Compound  Space group  System  Functional  Density of states N(E) averaged over approximately EF ± 0.2 eV [states/eV per atom]
NiPd2Ge4  R-3m, rhombohedral  (11-20) facet, 3.9 Å thick layer  DFT (PBEsol)  0.451